Computed values

tetragonal Li2TeO4 (P4122)
functional: DFT-HSE06
calculated minimum direct energy gap: 4.43 eV

MgCd2Se3 (Cc)
functional: DFT-r2SCAN
calculated minimum direct energy gap: 1.74 eV